Formula, Symmetry, Theory, Result
Li4TaBiNb2O12, R3, PBE, hole mass (harmonic mean over directions) 2.465 m_e
Ba4SnPbO8, "P2/m, no. 10", PBE, hole mass (harmonic mean over directions) 1.759 m_e; shear modulus (Hill average) 32.86 GPa; Young's modulus (Hill average) 87.16 GPa; highest zone-centre vibration of the computed cell 526.2 cm⁻¹; energy of mixing from Ba2PbO4 and Ba2SnO4 in the Pbam structure 3.371 meV/atom; Poisson's ratio (Hill average) 0.326